DFT results

PBEsol on HSE06 geometries run on Si-I, substitutional Se atom complexed with interstitial H, charge 0, spin 1/2, about C3v symmetry, nucleus: Si with 4 Si at 2.35 to 2.36 Å, 3.76 Å from the atom with the most spin, mean of 6 alike (remark: the cell is far too small for this state; the isotropic part lacks core polarization) finished: isotropic hyperfine interaction with the ²⁹Si nucleus = -18.6 MHz, axial component b of the ²⁹Si hyperfine tensor (A∥ = a + 2b) = -0.77 MHz
DD-PBE0 on HSE06 geometries run on 3C-SiC (F-43m), Mg on Si's site, 3C polytype, charge -1, spin 1/2, about C3v symmetry, nucleus: Si with 4 C at 1.82 to 1.90 Å, 3.78 Å from the atom with the most spin, mean of 6 alike (remark: the isotropic part lacks core polarization) finished: isotropic hyperfine interaction with the ²⁹Si nucleus = 2.58 MHz, axial component b of the ²⁹Si hyperfine tensor (A∥ = a + 2b) = -0.20 MHz
DD-PBE0 on HSE06 geometries run on HfSiO4 (I41/amd), vanadium (V, which isn't a vacancy) on Hf's site, charge -1, spin 1, about Cs symmetry, nucleus: Si with 4 O at 1.62 to 1.63 Å, 2.85 Å from the atom with the most spin (remark: the isotropic part lacks core polarization) finished: isotropic hyperfine interaction with the ²⁹Si nucleus = -0.89 MHz, axial component b of the ²⁹Si hyperfine tensor (A∥ = a + 2b) = -0.67 MHz